Calculated properties

We ran r2SCAN on B_i in Ta2N (P-31m) (another low-energy site, B coordinated by 6 Ta and 1 N, host N displaced off its lattice sites, 2.09 Å from the nearest ideal Ta site) (remark: not checked against measurements; the lowest interstitial has a host atom off its site, which may take a high barrier to reach) and found that its energy relative to r2SCAN's most stable site (B next to 6 Ta, host N displaced off the lattice sites), without zero-point energy is 0.08 eV.

When I_i in Ni3Al (Pm-3m) (another low site, I takes a site of Al and pushes that atom out, I next to 11 Ni, one Al atom moved from its own site to a site of Ni, host Ni displaced off the lattice sites, 0.32 Å from the nearest ideal Al site) is calculated with r2SCAN+rVV10 on rescaled r2SCAN geometries (remark: not checked against measurements; run without spin, though r2SCAN would give the crystal moments; the lowest interstitial has a host atom off its site, which may take a high barrier to reach; the small cell strains the interstitial, raising its energy), the relative energy (above r2SCAN's most stable site, which has I next to 12 Ni, one Al atom moved from its own site to a site of Ni, host Ni displaced off the lattice sites; without zero-point energy) is 0.02 eV.